{"formula": "ordered InSe0.5S0.5", "sg": "No. 160", "xc": "r²SCAN+rVV10", "electron mass (in the ab plane) [m_e]": 0.28, "electron mass (along c) [m_e]": 0.30}
{"formula": "Tl4O3", "sg": "No. 11", "xc": "r²SCAN+rVV10", "electron mass (at 3° from a) [m_e]": 0.21, "electron mass (at 3° from the normal to the ab plane) [m_e]": 0.31, "electron mass (along b) [m_e]": 0.39}
{"formula": "Li3CeY2Se6", "sg": "No. 12", "xc": "r²SCAN", "electron mass (along b) [m_e]": 0.62, "electron mass (across that direction) [m_e]": 0.63}
{"formula": "Sr3Ga4O9", "sg": "P-1", "xc": "r²SCAN", "electron mass (at 22° from the normal to the ac plane) [m_e]": 0.37, "electron mass (at 26° from a) [m_e]": 0.40, "electron mass (at 34° from the normal to the ab plane) [m_e]": 0.40}
{"formula": "KFeAlH6", "sg": "No. 149", "xc": "r²SCAN", "electron mass (in the ab plane) [m_e]": 1.4, "electron mass (along c) [m_e]": 1.8}
{"formula": "Rb2PbSnSb2", "sg": "No. 156", "xc": "r²SCAN+rVV10", "electron mass (in the ab plane) [m_e]": 0.15, "electron mass (along c) [m_e]": 0.25}
{"formula": "KTlSiS3", "sg": "C2/m", "xc": "r²SCAN+rVV10", "electron mass (along b) [m_e]": 0.79, "electron mass (at 6° from [10−1]) [m_e]": 0.85, "electron mass (at 15° from [101]) [m_e]": 2.7}
{"formula": "NaTlMoBr6", "sg": "No. 163", "xc": "r²SCAN+U+rVV10", "electron mass (in the ab plane) [m_e]": 26, "electron mass (along c) [m_e]": 30}
{"formula": "ZnTiAs2O6", "sg": "No. 8", "xc": "r²SCAN", "electron mass (at 21° from [101]) [m_e]": 1.8, "electron mass (at 7° from [10−1]) [m_e]": 3.9, "electron mass (along b) [m_e]": 7.5}
{"formula": "SbO2", "sg": "No. 52", "xc": "r²SCAN", "electron mass (along a) [m_e]": 0.43, "electron mass (along c) [m_e]": 1.0, "electron mass (along b) [m_e]": 2.4}
{"formula": "KTlZnCl4", "sg": "P21/m", "xc": "r²SCAN+rVV10", "electron mass (at 7° from [10−1]) [m_e]": 0.51, "electron mass (at 11° from [101]) [m_e]": 0.96, "electron mass (along b) [m_e]": 1.2}
{"formula": "KCu3O2(AsO4)2", "sg": "C2/m", "xc": "r²SCAN", "electron mass (at 2° from a) [m_e]": 1.3, "electron mass (along b) [m_e]": 2.4, "electron mass (at 2° from the normal to the ab plane) [m_e]": 6.6}
{"formula": "ordered Cs3AgBr1.5Cl0.5", "sg": "No. 12", "xc": "r²SCAN+rVV10", "electron mass (along b) [m_e]": 0.55, "electron mass (at 10° from the normal to the ab plane) [m_e]": 0.60, "electron mass (at 10° from a) [m_e]": 0.91}
{"formula": "Sr4Sn4O11", "sg": "No. 1", "xc": "r²SCAN", "electron mass (at 12° from a) [m_e]": 0.39, "electron mass (at 13° from the normal to the ac plane) [m_e]": 0.83, "electron mass (at 4° from the normal to the ab plane) [m_e]": 2.5}
{"formula": "VO(SO4)·6H2O", "sg": "P-1", "xc": "r²SCAN+U+rVV10", "electron mass (at 11° from a) [m_e]": 29, "electron mass (at 9° from [1−11]) [m_e]": 42}
{"formula": "CsIn3Cl8", "sg": "P-3m1", "xc": "r²SCAN+rVV10", "electron mass (in the ab plane) [m_e]": 0.42, "electron mass (along c) [m_e]": 1.0}